{"formula": "trigonal CoAuSn2", "sg": "#164", "xc": "DFT-r2SCAN", "electronic DOS in a window of about ±0.2 eV centered on the Fermi energy [states/eV per atom]": 0.526, "⟨v_F⟩ [10⁵ m/s]": 6.544, "ħω_p (directional average) [eV]": 5.921, "bare in-plane plasma frequency ω_p,ab [eV]": 6.775, "free-carrier plasma energy in the c direction [eV]": 3.654, "ρ × λ (directional average) [10⁻¹⁶ Ω m²]": 10.31}
{"formula": "β-Sn", "sg": "I41/amd", "xc": "PBEsol+D3(BJ)", "electronic DOS in a window of about ±0.2 eV centered on the Fermi energy [states/eV per atom]": 0.442, "⟨v_F⟩ [10⁵ m/s]": 13.26, "ħω_p (directional average) [eV]": 9.319, "bare in-plane plasma frequency ω_p,ab [eV]": 9.546, "free-carrier plasma energy in the c direction [eV]": 8.847, "ρ × λ (directional average) [10⁻¹⁶ Ω m²]": 8.265}
{"formula": "CsKPb2O3", "sg": "C2", "xc": "WC", "computed smallest direct gap [eV]": 1.734}
{"formula": "BaTiF6", "sg": "Cmme", "xc": "DFT-PBEsol", "remark": "doubtful", "CBM effective mass [m₀]": 4.91}
{"formula": "In2PbGeTe2", "sg": "Cm", "xc": "optPBE-vdW", "mixing enthalpy with respect to R-3m InGeTe and R-3m InPbTe [meV atom⁻¹]": -0.350}
{"formula": "monoclinic Mg2Si2PSbAs2", "sg": "#5", "case": "+3% biaxial (001) strain at constant perpendicular cell length", "xc": "DFT (LDA)", "computed band gap E_g [eV]": 0.89}
{"formula": "MnSnS4", "sg": "P2/m", "case": "+1.5% shear strain between [010] and [001]", "xc": "rVV10", "remark": "without LO-TO splitting", "highest phonon wavenumber at q = 0 (without LO–TO splitting) [cm⁻¹]": 320}
{"formula": "monoclinic Pb2Si3", "sg": "#12", "xc": "DFT-PBEsol", "heat of formation [eV per atom]": 0.33}